First-principles data

hydroxylated α-cristobalite SiO₂(101) (single silanols, 4.9 OH/nm²), band of the C-C stretch of CH bonded to two C and Ru (mixed with the bend of CH bonded to two C and Ru; the lower in wavenumber of 2 such; 2 modes per cell) at the reacting site before the step O-Ru(EtCp)* + N2H4 → O-Ru(NHNH2)* + EtCpH (earlier: Ru(EtCp)(dmpd) binds at O-H and loses dmpd as Hdmpd; dmpd = 2,4-dimethylpentadienyl), 1.6 nm² per periodic cell
functional: PBEsol
remark: not checked against measurements; another conformer than in r2SCAN+rVV10
IR intensity per cell from the dynamic dipole normal to the surface: 0.6 km/mol

β-Si₃N₄(0001) with NH₂ and NH coverages of 6.0 and 6.0 nm⁻², band of the Si-N stretch of NH2 bonded to Si (mixed with the motion of the slab's own bonds; 6 modes per cell) at the reacting site before the step N-MoF5* + NH3 → N-MoF4(NH2)* + HF (earlier: MoF6 binds at N-H and loses F as HF; one surface proton had also moved), 1.5 nm² per periodic cell
functional: PBEsol
remark: not checked against measurements; less sure, as it couples to atoms that were held
IR intensity per cell from the dynamic dipole normal to the surface: 21 km/mol